Computed values

ordered Mg₀.₇₅Cd₀.₂₅S in C2/m
functional: MACE-MPA-0 (machine-learned potential)
average volume per atom: 19 A^3/atom